DFT results

1. monoclinic zirconium dioxide [P2$_1$/c], titanium on the zirconium site, total spin moment of 2 μB in the +2 charge state and 1 μB in the +1 charge state: HSE06 (remark: the same atoms are lower as another defect; from an extrapolated curve; such barriers missed their lab check, and real ones can be far lower) classical capture barrier from the configuration-coordinate curves (electron capture at charge +2) 2.46 eV
2. shorted MFM capacitor with a Pca21 ZrO$_2$(001) ferroelectric layer and SrVO$_3$(001) electrodes (SrO termination), cation-plane thickness 8, cubic SrVO$_3$ perovskite electrodes strained to the film, idealized abrupt single-domain model, P measured from cubic fluorite: self-consistent HSE06 on r2SCAN+rVV10 geometries (remark: not checked against measurements; the electrode is strained by up to 6.3%; sensitive to spin; a hybrid is unreliable in the metal) out-of-plane electric field in the film (negative if it opposes the polarization) 4.2 MV/cm